Computed values

formula, symmetry, system, theory, remark, result
the reaction Ru(acac)2(CO)2* + H* → Ru(acac)(CO)2* + Hacac* on Al-terminated RuAl(100) precovered with 11.2 H per nm², -, "1.61 nm² cell, Hacac: acetylacetone (enol), acac: acetylacetonate", r²SCAN+rVV10//rev-vdW-DF2, "the same calculation in rev-vdW-DF2 missed its lab check on clean surfaces' barriers; the barrier may be too low, as DFT didn't follow the whole path; DFT didn't follow the whole path", activation energy relative to the separately adsorbed reactants 2.16 eV
a-Ga-Zn-O (cation ratio Ga:Zn = 1:1), -, "Ga atom (bonded to 4 O; 3.94 Å from the defect) at an O vacancy holding one H (charge +1; as H on metal; the missing O was bonded to 1 Ga and 3 Zn; nearest metals Zn at 1.9 Å, Zn at 1.9 Å, Ga at 2.0 Å, Zn at 2.4 Å and Zn at 3.7 Å)", r2SCAN, "not checked against measurements; a learned potential made the glass; without the cell's charged background, about 0.2 eV higher per unit of positive charge; with the core hole its sign may differ", "ΔEB(Ga 1s, initial state) with respect to the pristine-film Ga average -0.06 eV; defect-induced initial-state shift in the Ga 1s binding energy of the same atom -0.03 eV"
(1̄11)-oriented β-ZrF₄ surface, -, "ligand transfer F* + AlCl(CH3)2 → CH3* + AlFCl(CH3), which hands CH3 to a top Zr atom (originally bonded to 6 F), 1.80 nm² cell", ωB97M-V//r²SCAN+rVV10, not checked against measurements, "adsorption energy before reaction (negative if bound) -1.23 eV; reaction energy at infinite separation of both reactants and products 0.49 eV; ΔE from separated reactants to adsorbed products, prior to desorption -1.24 eV; E_des of the gaseous product 1.73 eV"
Ta impurity at the Sigma 11 (332) symmetric tilt boundary about [11̄0] in fcc Cu, -, one solute atom per 1.20 nm², r2SCAN, only its sign was checked against measurements, "ΔW_sep per solute atom (Rice-Wang), solute at the most stable site of either fracture surface, negative for embrittlement 0.21 eV; work of separation with solute minus that without, per area (solute at the most stable site of either fracture surface) 0.03 J/m²"
gaseous GeH3Et, -, name: ethylgermane, binary-encounter-Bethe (BEB) theory on G0W0 levels//ωB97X-D3(BJ), this method missed its lab check, maximum total electron-impact ionization cross section 10.9 Å²
amorphous In-Ga-Zn oxide (In:Ga:Zn = 4:1:1), -, O atom (of those within 4 Å) whose 1s level changes most at an O vacancy holding one H (charge +1), HSE06 ΔSCF on r²SCAN geometries, "not checked against measurements; a learned potential made the glass; without the cell's charged background, about 0.2 eV higher per unit of positive charge; some sites include a lasting rearrangement of the glass", "average O 1s binding energy shift of 21 sites with respect to the O average in the defect-free film 0.41 eV; minimum ΔEB(O 1s) over 21 sites, referenced to the mean for O in the defect-free film -0.47 eV; XPS binding-energy shift of O 1s from the oxygen average in the defect-free film (highest value among 21 sites) 1.23 eV; average O 1s BE shift for the 4 sites with 2 In and 1 Ga nearest neighbors (vs. the O mean in the defect-free film) 0.37 eV; mean O 1s core-level binding-energy shift over the 3 sites bonded to 3 In (relative to the O mean in the defect-free film) 0.01 eV; average O 1s BE shift for the 3 sites with 3 In and 1 Zn nearest neighbors (vs. the O mean in the defect-free film) 0.45 eV"
gas-phase conversion of HfHF₃ to HfH₂F₂ via protonolysis by H₂ with release of HF, -, -, collision-limit rate theory on PBE0-D3(BJ)//ωB97X-D3(BJ), "the same calculation in ωB97M-V missed its lab check on rates; no saddle was found, and the real rate may be far lower", upper bound on log10(k∞/cm³ molecule⁻¹ s⁻¹) at 100 °C -38.0; upper bound on log10(k∞/cm³ molecule⁻¹ s⁻¹) at 200 °C -31.7; upper bound on log10(k∞/cm³ molecule⁻¹ s⁻¹) at 300 °C -27.5; upper bound on log10(k∞/cm³ molecule⁻¹ s⁻¹) at 400 °C -24.6
carbon-doped GaAlAs₂ (P-4m2) with [C_Ga] = 1.4×10²¹ cm⁻³ (12.5% of that sublattice), -, "ordered alloy, periodic array of neutral dopants, at the undoped r2SCAN lattice, site symmetry -42m", r2SCAN, not checked against measurements, mean radius R1 of the first coordination shell of C 2.165 Å; displacement Δr of C relative to the host lattice site 0.00 Å; mean NN distance dNN of the replaced atom (undoped host) 2.460 Å
amorphous 2:1:3 indium-gallium-zinc oxide, -, "O atom (bonded to 1 In, 1 Ga and 1 Zn at 1.82 to 2.10 Å), defect-free, quenched sample 7", HSE06 on r²SCAN geometries, such values missed their lab check; a learned potential made the glass, C_Q (e²qQ/h) of ¹⁷O 5.21 MHz
monoclinic HfO2, P21/c, "C on O's site next to Ta on Hf's site, charge +2, spin 1/2, on the O site with 3 Hf at a mean 2.08 Å, about C1 symmetry, nucleus: Hf with 7 O at 2.03 to 2.24 Å, 3.11 Å from the atom with the most spin", HSE06, hardly checked against measurements for such a metal; the isotropic part lacks core polarization, ¹⁷⁷Hf Fermi contact hyperfine interaction 27.5 MHz; axial part (A∥ − A_iso)/2 of the ¹⁷⁷Hf hyperfine tensor 1.93 MHz
"Si(100)-(2×1), with one H on each dimer atom, then modified (H replaced by I: 6.8 per nm²)", -, "recoil ejection of SiI from the surface, kick along the outward normal to the group SiI as a whole, which has 3 Si-Si bonds to the surface and whose Si lies 2.45 Å below the highest atom, 1.18 nm² cell at 0 K, one trajectory after a recoil of 27.43 eV, the departing fragment being the kicked atoms with any ligands that hung on them, less any that have broken away", r²SCAN molecular dynamics, -, rise of the leaving fragment at t = 9.01 fs 0.52 Å; rise of the leaving fragment at t = 18.32 fs 1.05 Å; rise of the leaving fragment at t = 27.76 fs 1.56 Å; rise of the leaving fragment at t = 37.35 fs 2.06 Å; rise of the leaving fragment at t = 47.11 fs 2.56 Å; rise of the leaving fragment at t = 57.09 fs 3.06 Å
layered hexagonal (held flat) AlN with Si on 4.17% of the cation sites and C on 4.17% of the anion sites, -, "stress-free, one quasi-random Al46Si2C2N46 cell", r2SCAN, not checked against measurements, ΔE vs. wurtzite (B4) 254.6 meV per formula unit
aqueous-phase H₃PO₄ attack that cleaves the Al–O bond of the Al-silicate model cluster Al(OH)₂(H₂O)-OSi(OH)₃, -, "3 further explicit waters, etchant at 1 mol/L, an alternative to the lowest path found, a path on which the metal first binds the new group", PBE0-D3(BJ)/SMD//B3LYP-D4, "this method missed its lab check; the metal has fewer neighbors than in many solids, so may react far more easily than its film; the metal may hold too few waters; ωB97M-V's barriers on metals are below measured ones; forms with a further bridge, which can be much lower, were left out", Gibbs free energy of activation ΔG‡ at 25 °C for the greatest climb from the reactants or any previously reached minimum 35.5 kJ/mol
polar orthorhombic (Pca21) HfO2 with Al on 3.12% of the cation sites and H on 1.56% of the anion sites, -, "stress-free, one quasi-random Hf31AlO63H cell, uniform polarization reversal with oxygen crossing the cation planes, through Pbcm", r2SCAN, not checked against measurements, polarization switching barrier 176.1 meV per formula unit; total energy change on polarization reversal with the dopant configuration frozen 16.6 meV per formula unit; switched charge density along c divided by two (Ps) 72.2 μC/cm²
"hydroxylated monoclinic (1̄11) ZrO₂ with surface densities of 2.3 × 10¹⁴ cm⁻² terminal OH, 2.3 × 10¹⁴ cm⁻² bridging OH and 2.3 × 10¹⁴ cm⁻² H₂O", -, "Zn atom (in C2H5Zn; bonded to C, and to 3 O of the surface) of the adsorbed product of the step O-H* + ZnEt2 → O-ZnEt* + C2H6, coverage 0.75 per nm²", r²SCAN on r²SCAN+rVV10 geometries, the product may have lower forms, "Bader effective charge of zinc in the ground state 1.06 e; Zn Bader charge (core-hole state, incl. hole charge) 1.64 e; number of electrons gained by the adsorbate on core-hole formation from Bader analysis, which overestimates the charge transfer 0.25"
gas-phase conversion of B(CH₃)₃ to B(CH₃)₂(SCH₃) via protonolysis by CH₃SH with release of CH₄, -, -, transition-state theory with Eckart tunneling on PW6B95-D3(BJ)//ωB97X-D3(BJ), the same calculation in ωB97M-V missed its lab check on rates, decadic logarithm of the reaction rate constant in cm³ per molecule per second at 100 °C in the high-pressure limit -26.8; decadic logarithm of the reaction rate constant in cm³ per molecule per second at 200 °C in the high-pressure limit -24.2; decadic logarithm of the reaction rate constant in cm³ per molecule per second at 300 °C in the high-pressure limit -22.5; decadic logarithm of the reaction rate constant in cm³ per molecule per second at 400 °C in the high-pressure limit -21.2
amorphous In-Zn oxide (In:Zn = 1:5), -, "O atom (bonded to 2 In and 2 Zn; 2.98 Å from the defect) at an O vacancy holding two H (charge 0; as two H on metals; the missing O was bonded to 4 Zn; nearest metals Zn at 1.9 Å, Zn at 1.9 Å, Zn at 2.3 Å, Zn at 2.4 Å and Zn at 3.1 Å)", r2SCAN, such values missed their lab check; a learned potential made the glass, C_Q (e²qQ/h) of ¹⁷O 2.97 MHz; η (EFG) 0.58
amorphous In-Ga oxide (In:Ga = 1:1), -, O atom (of those within 4 Å) whose 1s level changes most at an O vacancy (charge 0), LAK with a full core hole on r²SCAN geometries, such values missed their lab check; a learned potential made the glass; some sites may ionize in a larger cell; some sites aren't minima in HSE06; some sites include a lasting rearrangement of the glass, "per-atom defect-induced shift of the O K-edge onset, averaged over the 5 O sites coordinated by 3 Ga -0.23 eV; E_onset(defect) − E_onset(defect-free) for the O K edge of the same atom, averaged over the 11 sites bound to 2 In and 1 Ga -0.44 eV; E_onset(defect) − E_onset(defect-free) for the O K edge of the same atom, averaged over the 3 sites bound to 2 In and 2 Ga -0.56 eV; per-atom defect-induced shift of the O K-edge onset, averaged over the 3 O sites coordinated by 3 In -0.25 eV; E_onset(defect) − E_onset(defect-free) for the O K edge of the same atom, averaged over the 3 sites bound to 3 In and 1 Ga -0.30 eV; E_onset(defect) − E_onset(defect-free) for the O K edge of the same atom, averaged over the 5 sites bound to 1 In and 2 Ga -0.09 eV"
an N vacancy with added 2 H near the interface of Si3N4 on Si(001), -, 2.1 Å into the amorphous Si3N4 from interface 1, TASK, one site in one model; one charge is only metastable; includes a wider rearrangement of the stack; the defect moves or rebonds away from this site; the same calculation in HSE06 missed its lab check, +3/-1 trap level above the silicon valence band edge -0.21 eV; 0/-1 trap level above the silicon valence band edge -0.92 eV
"TaF₅/Al₃Ta(110) (Al termination, C₂H₅ precoverage 5.0 nm⁻²)", -, 1.4 nm² cell, rev-vdW-DF2, "this method missed its lab check on clean surfaces; the layer rearranges into a higher form than its reference, and a lower one may exist", "adsorption energy, with more negative values meaning stronger binding -0.69 eV; shift in adsorption energy vs. the clean surface (positive if weaker) 1.52 eV"
amorphous 3:1:1 indium-gallium-zinc oxide, -, "Ga atom (bonded to 5 O; to 4 O without the defect; 3.76 Å from the defect) at interstitial H (charge -1; as a hydroxyl; nearest metals In at 2.3 Å, Zn at 2.3 Å, Zn at 2.6 Å, In at 2.7 Å and In at 2.8 Å)", LAK on r²SCAN geometries, "such values missed their lab check; a learned potential made the glass; it may ionize in a larger cell; metals trap two of the electrons, and in HSE06 such forms are almost never as stable as charge +1", ⁷¹Ga C_Q -23.1 MHz
reaction Rh(hfac)(CO)2(g) + 9/2 H2(g) + 3/2 O2(g) → Rh(s) + CF3CHO(g) + CO2(g) + 3 CO(g) + CH4(g) + H2O(g) + 3 HF(g), -, hfac: hexafluoroacetylacetonate, ωB97M(2) with measured sublimation enthalpies, the same calculation in ωB97M-V missed its lab check, ΔH_rxn(298 K) -7.61 eV
an O vacancy near the interface of SiO2 on the polar faces of 4H-SiC (model 3), -, "3.1 Å into the amorphous SiO2 from interface 2, the C face, (000-1), of 4H-SiC against SiO2, at a site bonded to 2 Si", r2SCAN, one site in one model; shallow levels aren't counted, charge state of lowest formation energy for EF from Ev to Ec of 4H-SiC 0.00 e
an O vacancy near the interface of orthorhombic HfO2(100) on amorphous Al2O3, -, "1.0 Å into the amorphous Al2O3 from interface 2, at a site bonded to 2 Al + 1 Hf", HISS, one site in one model; a lower structure may be missing; the same calculation in HSE06 missed its lab check, position of the +2/+1 level above the valence-band top of orthorhombic HfO₂ 4.08 eV
amorphous 3:2:1 indium-gallium-zinc oxide, -, "O atom (bonded to 2 In and 1 Zn; to 2 In, 1 Ga and 1 Zn without the defect; 2.78 Å from the defect) at interstitial H (charge -1; as H on metal; nearest metals Ga at 1.7 Å, Zn at 1.7 Å, Ga at 2.4 Å, In at 2.9 Å and In at 2.9 Å)", LAK on r²SCAN geometries, such values missed their lab check; a learned potential made the glass; usually not the lowest form at this charge, C_Q (e²qQ/h) of ¹⁷O 3.54 MHz
the reaction AlH2I* → AlHI* + H* on Al/Cu-terminated η2-CuAl(001) (axes b < c < a), -, -, optB88-vdW//rev-vdW-DF2, this method puts whole depositions too far uphill, ΔE_rxn (species adsorbed separately) 0.08 eV
ordered Ga₀.₈₇₅Al₀.₁₂₅As, "F4̄3m, no. 216", "Nb-on-Ga substitution (Nb_Ga), an ordered alloy, on the 4a site with 4 As neighbours at a mean 2.46 Å", r2SCAN, -, Bader charge of the Nb atom in charge state +2 1.45 e; Bader charge of the Nb atom in charge state +1 1.36 e; Bader charge of the Nb atom in charge state 0 1.23 e
a shorted capacitor of tetragonal (P4mm) PbZr0.5Ti0.5O3 (001) between Pt(001) electrodes, -, "16 cation planes thick, ending in (Zr,Ti)O2 below and PbO above, ordered alloy, fcc Pt strained to fit the film, abrupt single-domain model, polarized toward the top interface, planes counted from the interface that the polarization points away from", r²SCAN+rVV10, not checked against measurements, local density of states at the Fermi energy in cation plane 1 0.031 per eV per cation; local density of states at the Fermi energy in cation plane 2 0.0027 per eV per cation; local density of states at the Fermi energy in cation plane 3 0.00070 per eV per cation; local density of states at the Fermi energy in cation plane 4 4.3e-05 per eV per cation; local density of states at the Fermi energy in cation plane 5 1.4e-05 per eV per cation; local density of states at the Fermi energy in cation plane 6 1.3e-06 per eV per cation
Zn monomer on Ag(100), -, -, transition-state theory on PBEsol with r²SCAN+rVV10's prefactor, the same calculation in r2SCAN+rVV10 missed its lab check on barriers, adatom hop rate per path along the easy diffusion direction at 25 °C 600000 s⁻¹; adatom hop rate per path along the easy diffusion direction at 100 °C 1.4e+07 s⁻¹; adatom hop rate per path along the easy diffusion direction at 250 °C 5.4e+08 s⁻¹; adatom hop rate per path along the easy diffusion direction at 400 °C 4e+09 s⁻¹
amorphous In-Ga oxide (In:Ga = 2:1), -, "O atom (bonded to 1 In and 2 Ga; 3.55 Å from the defect) at interstitial H (charge -1; as a hydroxyl; nearest metals Ga at 2.4 Å, In at 2.5 Å, In at 2.6 Å, In at 2.6 Å and In at 2.9 Å)", r2SCAN, "such values missed their lab check; a learned potential made the glass; it may ionize in a larger cell; metals trap two of the electrons, and in HSE06 such forms are almost never as stable as charge +1", C_Q (e²qQ/h) of ¹⁷O 4.62 MHz; η (EFG) 0.62
bare W(110), -, "surface W atom (bonded to 10 W, and to C of the adsorbate; level with the adsorbate-free surface's top heavy atom) beside the adsorbed product of the step NMe2* → NMe* + CH3* (earlier: NMe2 is adsorbed alone), coverage 0.88 per nm²", PBEsol ΔSCF on r²SCAN+rVV10 geometries, "its lab check passed, but had no case like this; the product may have lower forms", "W 4f7/2 binding energy (referenced to the Fermi level, calibrated to one measured line) 31.22 eV; tungsten 4f7/2 core-electron binding energy shift (ΔCEBE) from the same level in the substrate -0.17 eV"
a-In-Ga-O (cation ratio In:Ga = 3:1), -, "O atom (neighbours In at 2.14 Å (which has 4 O), In at 2.21 Å (6 O), In at 2.27 Å (5 O), In at 2.27 Å (6 O); 2.16 Å from the defect) at an O vacancy (charge +2; the missing O was bonded to 3 In and 1 Ga; nearest metals In at 2.1 Å, In at 2.2 Å, In at 2.6 Å, Ga at 2.6 Å and In at 3.6 Å)", HSE06 on r²SCAN geometries, such values missed their lab check; a learned potential made the glass, C_Q (e²qQ/h) of ¹⁷O 1.13 MHz; η (EFG) 0.74